{"compound": "dimer-reconstructed Si(100)-(2×1) surface with each dimer atom capped by one H", "system": "etch step (*Ge)2(*SiH)SiF + HF(g) + H2O(g) → (*Ge)2SiF2 + *SiH2 + H2O(g) (HF breaking the Si-Si dimer bond, with H2O as the proton's relay; Ge in place of two of the site's Si neighbours), periodic surface cell, 1.18 nm² in area", "method": "transition-state theory on HSE06-D3(BJ)//r2SCAN+rVV10", "remark": "r2SCAN+rVV10 missed its lab check on barriers", "log10 of the rate constant of crossing the barrier in s⁻¹ (from the adsorbed state, 25 °C)": -6.1, "log10 of the rate constant of crossing the barrier in s⁻¹ (from the adsorbed state, 250 °C)": 1.3, "log10 of the rate constant of crossing the barrier in s⁻¹ (from the adsorbed state, 600 °C)": 5.1}
{"compound": "a-SiO2 surface, OH coverage 4.1 nm⁻²", "system": "etch step (*O)2SiF2 + HF(g) + H2O(g) → (*O)SiF3 + *OH + H2O(g) (HF breaking the Si-O back bond, with H2O as the proton's relay), initial first coordination shell of one Si: F at 1.58, 1.58 Å and O at 1.59, 1.61 Å, in-plane cell area 1.45 nm²", "method": "transition-state theory on r2SCAN+rVV10", "remark": "this method missed its lab check on barriers; one patch of a glass that a learned potential made; one site of one small amorphous model; the products lie above the transition state; the reference surface relaxed to a lower form; the surface is metastable, as it has a lower form", "log10 of the rate constant of crossing the barrier in s⁻¹ (from the adsorbed state, 25 °C)": 1.2, "log10 of the rate constant of crossing the barrier in s⁻¹ (from the adsorbed state, 250 °C)": 5.4, "log10 of the rate constant of crossing the barrier in s⁻¹ (from the adsorbed state, 600 °C)": 7.7}
{"compound": "hydrogen-covered silicon (001) 2×1 surface", "system": "reaction H* + H* → H2(g) (recombinative desorption) at the two atoms of one dimer (Si-H and Ge-H), slab model with a 2.36 nm² lateral cell", "method": "transition-state theory on ωB97M-V//r2SCAN+rVV10 with a CCSD(T) cluster correction", "remark": "r2SCAN+rVV10 missed its lab check on barriers; a higher saddle may lie on the way; other bonds change too; the surface rearranged as it relaxed", "log10 of the rate constant of crossing the barrier in s⁻¹ (400 °C)": -5.1, "log10 of the rate constant of crossing the barrier in s⁻¹ (600 °C)": -0.8, "log10 of the rate constant of crossing the barrier in s⁻¹ (800 °C)": 1.9, "log10 of the rate constant of crossing the barrier in s⁻¹ (1000 °C)": 3.7}